Simulation summary

| compound | symmetry | functional | formation energy per atom [eV atom⁻¹] |
|---|---|---|---|
| ordered Hg0.4Zn0.6S0.4Te0.6 | Imm2 | optB88-vdW | -0.42 |